Simulation summary

crystal  system  theory  remark  result
•N≡Al2Ga dangling bond with an added F, near the interface of SiO₂ on polar-face Al₀.₂₅Ga₀.₇₅N  depth 1.0 Å in the Al₀.₂₅Ga₀.₇₅N, N-polar (0001̄) face against SiO₂, interface 2  r²SCAN  one site in one model; the site was built around H, so may be tight; a lower structure may be missing; the passivant doesn't stay bonded at the defect; the defect moves or rebonds away from this site; not checked against measurements  F binding energy at fixed charge state q = -1 (free-atom reference, positive = bound) 2.13 eV; binding energy relative to an isolated F atom with the Fermi level at midgap of Al₀.₂₅Ga₀.₇₅N (positive = bound) 2.13 eV; E_bind(F) (isolated-atom reference, exothermic positive, EF = E_CBM of Al₀.₂₅Ga₀.₇₅N) 3.26 eV
an O vacancy with added F near the interface of Al2O3 on GaN(0001)  1.1 Å into the amorphous Al2O3 from interface 2, the N face, (000-1), of GaN against Al2O3  HISS  one site in one model; a nearby site is lower; a lower state of another sort isn't counted; a lower structure may be missing; not checked against measurements  binding energy relative to an isolated F atom (positive if bound) with the Fermi level at the valence band maximum of GaN 5.56 eV
F-decorated V_O near the interface between the (100) face of orthorhombic Hf₀.₅Zr₀.₅O₂ and amorphous SiO₂  in the amorphous SiO₂, 5.7 Å away from interface 1  HISS  one site in one model; not checked against measurements  F binding energy at fixed charge state q = 0 (free-atom reference, positive = bound) 4.63 eV; binding energy (positive if bound) relative to a free F atom (Fermi level at the CBM of orthorhombic Hf0.5Zr0.5O2) 5.03 eV
F-decorated O vacancy near the Al₂O₃ interface on the Ga-terminated GaAs(001) surface  0.1 Å into the amorphous Al2O3 from interface 1, the upper cation-terminated (001) face of GaAs against Al2O3  HISS  one site in one model; includes a wider rearrangement of the stack; a lower structure may be missing; not checked against measurements  binding energy relative to an isolated F atom (positive if bound) with the Fermi level at the valence band maximum of GaAs 3.73 eV; binding energy relative to an isolated F atom with the Fermi level at midgap of GaAs (positive = bound) 4.54 eV
V_O–F complex near the a-Al₂O₃/a-SiO₂ interface  in the amorphous Al₂O₃, 2.6 Å away from interface 1  HISS  one site in one model; not checked against measurements  F binding energy at fixed charge state q = +1 (free-atom reference, positive = bound) 6.78 eV; F binding energy at fixed charge state q = 0 (free-atom reference, positive = bound) 5.59 eV
oxygen vacancy with an added fluorine atom near the interface of monoclinic HfO₂(001) deposited on amorphous SiO₂  in the amorphous SiO₂, 2.0 Å away from interface 1  HISS  one site in one model; a nearby site is lower; a lower state of another sort isn't counted; the passivant doesn't stay bonded at the defect; not checked against measurements  F binding energy at fixed charge state q = 0 (free-atom reference, positive = bound) 5.62 eV
interfacial N dangling bond backed by three Ga, with F added, in HfO₂/GaN(0001)  depth 1.2 Å in the GaN, N-polar (0001̄) face against HfO₂, interface 2  HSE  one site in one model; the site was built around H, so may be tight; a lower structure may be missing; the passivant doesn't stay bonded at the defect; the defect moves or rebonds away from this site; its depth differs with its charge; not checked against measurements  binding energy relative to an isolated F atom with the Fermi level at midgap of GaN (positive = bound) 2.93 eV; E_bind(F) (isolated-atom reference, exothermic positive, EF = E_CBM of GaN) 4.53 eV
oxygen-vacancy–fluorine complex near the interface of amorphous-Al₂O₃-capped monolayer WSe₂  in the amorphous Al₂O₃, 1.7 Å away from interface 1  HISS  one site in one model; includes a wider rearrangement of the stack; not checked against measurements  ΔEb (positive if bound) vs. a free F atom, EF = Ec of monolayer WSe₂ 5.26 eV
O-vacancy center plus extra F in the near-interface region of the HfO₂/Si(001) structure  6.5 Å inside the amorphous HfO₂ layer from interface 1, the top (001) Si face  r²SCAN  one site in one model; a lower structure may be missing; not checked against measurements  fluorine binding energy referenced to the free atom for a Fermi level at the silicon valence band edge (positive when bound) 6.31 eV; Eb vs. free F atom (EF at Si midgap, positive if bound) 6.69 eV
O vacancy with added F near the interface of SiO₂ on relaxed Si₀.₂₅Ge₀.₇₅(001)  in the amorphous SiO₂, 0.0 Å away from interface 1  HISS  one site in one model; not checked against measurements  binding energy relative to an isolated F atom (positive if bound) with the Fermi level at the valence band maximum of Si₀.₂₅Ge₀.₇₅ 4.42 eV; binding energy relative to an isolated F atom with the Fermi level at midgap of Si₀.₂₅Ge₀.₇₅ (positive = bound) 3.87 eV
•N≡Ga3 dangling bond with an added F, near the interface of Si₃N₄ on polar-face GaN  depth 1.0 Å in the GaN, N-polar (0001̄) face against Si₃N₄, interface 2  r²SCAN  one site in one model; the site was built around H, so may be tight; a lower structure may be missing; a nearby site is lower; a lower state of another sort isn't counted; not checked against measurements  F binding energy at fixed charge state q = 0 (free-atom reference, positive = bound) 2.12 eV; binding energy relative to an isolated F atom (positive if bound) with the Fermi level at the valence band maximum of GaN 2.12 eV
an N dangling bond (backed by three Ga) with added F near the interface of Al2SiO5 on GaN(0001)  1.2 Å into the GaN from interface 2, the N face, (000-1), of GaN against Al2SiO5  HISS  one site in one model; the site was built around H, so may be tight; a lower structure may be missing; not checked against measurements  F binding energy at fixed charge state q = 0 (free-atom reference, positive = bound) 2.45 eV
an O vacancy with added F near the interface of amorphous La2O3 on amorphous SiO2  2.4 Å into the amorphous La2O3 from interface 1  HSE  one site in one model; a lower electronic state wasn't relaxed; a broken-symmetry spin state; includes a wider rearrangement of the stack; not checked against measurements  fluorine binding energy (positive when bound, relative to the free atom) for EF at the bottom of the conduction band of amorphous La₂O₃ 6.59 eV
F-decorated V_N near the interface of h-BN on 1L MoS₂  1.8 Å into the h-BN from interface 1  HSE06+D3(BJ)  one site in one model; includes a wider rearrangement of the stack; not checked against measurements  F binding energy at fixed charge state q = +1 (free-atom reference, positive = bound) 3.88 eV; Eb (>0 bound, free F atom reference) with EF at the VBM of ML MoS₂ 5.63 eV; E_bind (free F atom reference, >0 = bound), EF at midgap of single-layer MoS₂ 4.57 eV
O vacancy plus F close to the interface between SiO₂ and a polar face of GaN  interface 1 between GaN (Ga face, (0001)) and amorphous SiO₂, 1.2 Å into the SiO₂  HISS  one site in one model; not checked against measurements  F binding energy at fixed charge state q = +1 (free-atom reference, positive = bound) 6.61 eV; F binding energy at fixed charge state q = 0 (free-atom reference, positive = bound) 5.76 eV; binding energy relative to an isolated F atom (positive if bound) with the Fermi level at the valence band maximum of GaN 3.54 eV; binding energy relative to an isolated F atom with the Fermi level at midgap of GaN (positive = bound) 5.57 eV
Si dangling bond (backed by two Si and one Ge) with added F near the interface of HfO2/SiO2 on Si0.5Ge0.5(001) strained to Si  interface 4: lower (001) face of Si₀.₅Ge₀.₅ abutting SiO₂, 0.6 Å into Si₀.₅Ge₀.₅  HISS  one site in one model; the site was built around H, so may be tight; a lower structure may be missing; not checked against measurements  F binding energy at fixed charge state q = 0 (free-atom reference, positive = bound) 5.48 eV; binding energy relative to an isolated F atom (positive if bound) with the Fermi level at the valence band maximum of Si₀.₅Ge₀.₅ 5.48 eV; binding energy relative to an isolated F atom with the Fermi level at midgap of Si₀.₅Ge₀.₅ (positive = bound) 5.48 eV; E_bind(F) (isolated-atom reference, exothermic positive, EF = E_CBM of Si₀.₅Ge₀.₅) 5.09 eV